Calculated properties

Q: What does HSE06 give for the (010) facet of Sr-Pd-Sn compound Sr₃Pd₂Sn₃ (C2/m) (7.0 Å film)?
A: The electronic density of states near the Fermi level (within about 0.2 eV) is 0.482 states/eV per atom.

Task: estimate the r2SCAN result for a film, in (100) orientation, of Zr-Pt-Cu compound Zr₄PtCu (about 10 Å thick, with Hf for the outermost Zr).
Answer: electronic density of states near the Fermi level (within about 0.2 eV) 1.010 states/eV per atom

Task: estimate the HISS result for the (100) surface of NaAlSe2 (I4/mcm) (11.3 Å film).
Answer: calculated min. direct gap 3.760 eV

Q: What does r2SCAN+D3(BJ) give for Al₇Cd₂GeAs₈S₂ (R3m) (middle pair) (remark: doubtful: a label or description may not fit the structure that was computed)?
A: The pair interaction energy (negative = attractive) is 0.021 eV.

Task: estimate the r2SCAN result for 1T-SiTe2 (P-3m1).
Answer: electronic density of states near the Fermi level (within about 0.4 eV) 0.387 states/eV per atom

Q: What does HSEsol give for Ni_{Ir} in La-Ta-Ir compound LaTa₂Ir₂ (I4/mmm) (5.56% Ni)?
A: The electronic density of states near the Fermi level (within about 0.4 eV) is 0.496 states/eV per atom.

Q: What does BEEF-vdW give for Ni_{Fe} in L12 PtFe₃ (Pm3̄m) (1 in 24) (remark: doubtful)?
A: The M_tot per cell is 64.56 Bohr magnetons.

Task: estimate the MACE-MPA-0 (machine-learned potential) result for Cr_{Mg} in antifluorite dimagnesium silicide (1 in 32).
Answer: substitutional energy 1.11 eV

Task: estimate the PET-OMat-S (machine-learned potential) result for a neutral Te-on-Se antisite (site 2 of 3) in Ga8TeSe3S4 (Pm) (32-atom cell, from the pure elements) (remark: doubtful: it includes the strain energy of another functional's geometry).
Answer: defect formation energy 0.73 eV

Task: estimate the r2SCAN+D3(BJ)+SOC result for a neutral Se vacancy (site 3 of 5) in MgZn5SSe5 (Pm) (24-atom cell, from the pure elements) (remark: doubtful: it includes the strain energy of another functional's geometry).
Answer: defect formation energy 4.39 eV

Q: What does EAM (force field) give for the (101̄1) facet of Ag-Cu-Al compound AgCu₂Al₄ (R3̄m) (12.0 Å film)?
A: The surface energy σ is 1.16 J m⁻².

Task: estimate the optB86b-vdW result for Ga₃In₄Te₆Se (P1̄) (remark: doubtful: it includes the strain energy of another functional's geometry).
Answer: formation energy -0.28 eV atom⁻¹

Q: What does r2SCAN give for PtAgF6 (R-3)?
A: The electronic density of states near the Fermi level (within about 0.4 eV) is 0.697 states/eV per atom.

Q: What does SOGGA give for Sr_{Y}⁰ in strontium yttrium copper sulfide (SrYCuS₃) (Cmcm) (36-atom cell, from the pure elements) (remark: doubtful: it includes the strain energy of another functional's geometry)?
A: The defect formation energy is 1.88 eV.

Q: What does BLYP give for the (001) facet of Sr-La-In compound SrLa₅In₆ (Immm) (8.3 Å film) (remark: doubtful: it includes the strain energy of another functional's geometry)?
A: The surface energy σ is 0.57 J m⁻².

Q: What does r2SCAN give for a film, in (001) orientation, of lanthanum monosilicide (LaSi) (about 12 Å thick, with Zr for the outermost La)?
A: The work function φ is 3.91 eV.